First-principles data

A Zn atom (neighbours O at 2.05, 2.06, 2.07, 2.08 and 2.17 Å; nearest metal Ga at 2.82 Å; 3.05 Å from the defect) at an O vacancy with one H 3.6 Å away (charge 0; as H on metal; the missing O was bonded to 1 In, 2 Ga and 1 Zn; the metals nearest to the vacant site are Ga at 1.8 Å, Zn at 2.7 Å, Ga at 3.0 Å, Ga at 3.4 Å and Ga at 3.7 Å) in low-density amorphous structure of InGaZnO4 at 4.75 grams per cubic centimetre was studied in LAK on r²SCAN geometries (remark: a learned potential made the glass; this form is never the stable one in HSE06), where its s-like net spin within the atom's PAW radius equals 0.002 electrons, its np↑ − np↓ within the atomic PAW sphere equals 0.001 electrons and its atomic d spin population ρd within the PAW radius equals 0.002 electrons.